[TASK] V_O–N complex near the a-SiO2/a-InGaZnO4 interface, 3.1 Å into the amorphous InGaZnO4 from interface 2 (remark: one site in one model; a metastable level in HSE06; the defect moves or rebonds away from this site; includes a wider rearrangement of the stack; an unsure charge correction; its depth differs with its charge; the same calculation in HSE06 missed its lab check): +4/+3 trap level above the valence band edge of amorphous InGaZnO4 = 1.07 eV